{"formula": "bare Ru(0001)", "case": "isopropoxodimethylaluminium adsorbed on a full inhibitor layer of acetylacetone (enol) (bound by Hacac → C5H7O2* + ½ H2; 2.5 per nm²), less one molecule per cell,, 1.57 nm² cell", "xc": "transition-state theory on r2SCAN+rVV10", "remark": "not checked against measurements; with estimated vibrations", "molecular desorption activation energy from the local Arrhenius slope at 250 °C [eV]": 1.74, "log10 of the frequency factor for molecular desorption in s⁻¹ at 250 °C": 19.6, "common logarithm of k_des in s⁻¹ for the molecularly adsorbed species leaving intact at 150 °C": -1.1, "common logarithm of k_des in s⁻¹ for the molecularly adsorbed species leaving intact at 250 °C": 2.9, "common logarithm of k_des in s⁻¹ for the molecularly adsorbed species leaving intact at 350 °C": 5.6}
{"formula": "amorphous SiO2 with 4.1×10¹⁴ OH/cm²", "case": "dichlorobis(cyclopentadienyl)hafnium adsorbed on a full inhibitor layer of (dimethylamino)trimethylsilane (bound by SiMe3(NMe2) + H* → SiC3H9* + C2H7N; 2.8 per nm²), less one molecule per cell,, surface cell area 1.45 nm²", "xc": "transition-state theory on rev-vdW-DF2//r2SCAN+rVV10", "remark": "not checked against measurements; one patch of a glass that a learned potential made; the slab has a lower form; with estimated vibrations", "molecular desorption activation energy from the local Arrhenius slope at 250 °C [eV]": 0.65, "common logarithm of k_des in s⁻¹ for the molecularly adsorbed species leaving intact at 150 °C": 9.9, "common logarithm of k_des in s⁻¹ for the molecularly adsorbed species leaving intact at 250 °C": 11.4, "common logarithm of k_des in s⁻¹ for the molecularly adsorbed species leaving intact at 350 °C": 12.4}
{"formula": "a-Si3N4 slab terminated by NH2 (4.3 nm⁻²) and NH (4.3 nm⁻²)", "case": "bis(2,4-dimethylpentadienyl)ruthenium adsorbed, surface cell area 1.16 nm²", "xc": "transition-state theory on ωB97M-V//r2SCAN+rVV10", "remark": "not checked against measurements; one patch of a glass that a learned potential made; the slab has a lower form", "molecular desorption activation energy from the local Arrhenius slope at 250 °C [eV]": 0.91, "common logarithm of k_des in s⁻¹ for the molecularly adsorbed species leaving intact at 150 °C": 6.9, "common logarithm of k_des in s⁻¹ for the molecularly adsorbed species leaving intact at 250 °C": 9.0, "common logarithm of k_des in s⁻¹ for the molecularly adsorbed species leaving intact at 350 °C": 10.3, "common logarithm of k_des in s⁻¹ for the molecularly adsorbed species leaving intact at 450 °C": 11.3}
{"formula": "bare tungsten(110)", "case": "HfCl4 adsorbed on a full inhibitor layer of methanesulfonic acid (bound by MeSO3H → CH3SO3* + ½ H2; 6.1 per nm²), surface cell area 1.48 nm²", "xc": "transition-state theory on optB88-vdW//r2SCAN+rVV10", "remark": "not checked against measurements; with estimated vibrations", "molecular desorption activation energy from the local Arrhenius slope at 250 °C [eV]": 1.07, "common logarithm of k_des in s⁻¹ for the molecularly adsorbed species leaving intact at 150 °C": 5.5, "common logarithm of k_des in s⁻¹ for the molecularly adsorbed species leaving intact at 250 °C": 8.0, "common logarithm of k_des in s⁻¹ for the molecularly adsorbed species leaving intact at 350 °C": 9.6}
{"formula": "amorphous Al2O3 with 7.2×10¹⁴ OH/cm²", "case": "MoO2Cl2 adsorbed on a full inhibitor layer of butyl(dimethylamino)dimethylsilane (bound by SiMe2(nBu)(NMe2) + H* → SiC6H15* + C2H7N; 2.7 per nm²), less one molecule per cell,, surface cell area 1.11 nm²", "xc": "transition-state theory on rev-vdW-DF2//r2SCAN+rVV10", "remark": "not checked against measurements; one patch of a glass that a learned potential made; the reference layer relaxed to a lower form; the slab has a lower form; with estimated vibrations", "molecular desorption activation energy from the local Arrhenius slope at 400 °C [eV]": 0.72, "common logarithm of k_des in s⁻¹ for the molecularly adsorbed species leaving intact at 250 °C": 11.3, "common logarithm of k_des in s⁻¹ for the molecularly adsorbed species leaving intact at 400 °C": 12.8}
{"formula": "bare TiN(100)", "case": "1,3-diisopropylimidazol-2-ylidene adsorbed, 1.16 nm² cell", "xc": "transition-state theory on rev-vdW-DF2//r2SCAN+rVV10", "remark": "not checked against measurements; crowded by its periodic images", "molecular desorption activation energy from the local Arrhenius slope at 250 °C [eV]": 1.47, "common logarithm of k_des in s⁻¹ for the molecularly adsorbed species leaving intact at 150 °C": 0.3, "common logarithm of k_des in s⁻¹ for the molecularly adsorbed species leaving intact at 250 °C": 3.7, "common logarithm of k_des in s⁻¹ for the molecularly adsorbed species leaving intact at 350 °C": 5.9, "common logarithm of k_des in s⁻¹ for the molecularly adsorbed species leaving intact at 450 °C": 7.5}
{"formula": "bare copper(111)", "case": "benzaldehyde adsorbed, surface cell area 0.88 nm²", "xc": "transition-state theory on r2SCAN+rVV10", "molecular desorption activation energy from the local Arrhenius slope at 250 °C [eV]": 1.08, "log10 of the frequency factor for molecular desorption in s⁻¹ at 250 °C": 17.9, "common logarithm of k_des in s⁻¹ for the molecularly adsorbed species leaving intact at 150 °C": 5.0, "common logarithm of k_des in s⁻¹ for the molecularly adsorbed species leaving intact at 250 °C": 7.5, "common logarithm of k_des in s⁻¹ for the molecularly adsorbed species leaving intact at 350 °C": 9.2, "common logarithm of k_des in s⁻¹ for the molecularly adsorbed species leaving intact at 450 °C": 10.3}
{"formula": "amorphous HfO2 with 6.7 OH per nm²", "case": "bis(ethylcyclopentadienyl)ruthenium adsorbed on a full inhibitor layer of trimethoxy(propyl)silane (bound by Si(nPr)(OMe)3 + H* → SiC5H13O2* + CH4O; 2.5 per nm²), 1.19 nm² cell", "xc": "transition-state theory on r2SCAN+rVV10", "remark": "not checked against measurements; one patch of a glass that a learned potential made; with estimated vibrations", "molecular desorption activation energy from the local Arrhenius slope at 250 °C [eV]": 0.63, "log10 of the frequency factor for molecular desorption in s⁻¹ at 250 °C": 18.2, "common logarithm of k_des in s⁻¹ for the molecularly adsorbed species leaving intact at 150 °C": 10.7, "common logarithm of k_des in s⁻¹ for the molecularly adsorbed species leaving intact at 250 °C": 12.1, "common logarithm of k_des in s⁻¹ for the molecularly adsorbed species leaving intact at 350 °C": 13.1}